Computed values

transition state of the gas-phase protolysis Mo((CH3)3CN)2(N(CH3)2)2 + H2O2 → Mo((CH3)3CN)2(N(CH3)2)(OOH) + HN(CH3)2, on the singlet potential energy surface / ωB97X-D3(BJ) / distance between the Mo and N atoms of the bond being broken: 2.13 Å / bond order (Mayer) of the Mo–N bond undergoing cleavage: 0.67 / distance between the H and O atoms of the bond being broken: 1.16 Å / bond order (Mayer) of the H–O bond undergoing cleavage: 0.58 / incipient Mo–O bond distance: 2.35 Å / Mayer bond order (MBO) of the Mo–O bond being formed: 0.54